According to r2SCAN + a Boltzmann size-effect model, trigonal Cu$_{2}$Al$_{3}$ (P-3m1) ((10-11) top surface, current along [-12-10], single crystal with fully diffuse surfaces) (remark: not checked against measurements; its bulk resistivity comes from a calculation that missed its lab check) has a resistivity of a 5 nm wide square wire at 295 K of 35.2 μΩ·cm, a resistivity of a 10 nm wide square wire at 295 K of 20.5 μΩ·cm and a resistivity of a 20 nm wide square wire at 295 K of 13.1 μΩ·cm.